Computed values

At the r2SCAN+rVV10 on rescaled rev-vdW-DF2 geometries level, substitutional Rh on a top-layer Si site of the Si/Ti-terminated C54 TiSi2(131) surface (lattice parameters a < b < c) (remark: the same calculation in rev-vdW-DF2 missed its lab check on pure metals) shows a formation energy of substitutional Rh on the Si site (referenced to the elemental solids) of 0.51 eV and a solute segregation energy (zero at the corresponding site 4.6 Å deep, negative where this site is more stable) of -0.54 eV.